DFT results

[DFT-r2SCAN] sample 11 of the a-Ti₀.₅₀(Si,Ge)0.50/Si₀.₅Ge₀.₅ contact stack with Ga in place of Ge in the film (site 11, coordination shell of 5 Ti, 2 Ge and 1 Si): volume change on adding the dopant = -2.70 Å^3, energy retained once the dopant has been removed = -0.00045 eV, abs(ΔV) remaining after removal of the dopant = 0.54 Å^3